DFT results

Hf2Rh in #140 | r2SCAN+rVV10 | magnetic moment 0.0 μB per atom
NaS2Zr in #166 | r2SCAN | density 3.74 g/cm³ | energy above competing phases 9 meV/atom | cohesive energy 4.91 eV/atom | states at Fermi level 0.37 per eV per atom
PtSrZn in #62 | r2SCAN | volume 22 Å³ per atom
FeH6Mg2 in #225 | r2SCAN | formation energy -0.3 eV per atom; vs experiment: formation enthalpy -232.2 kJ/mol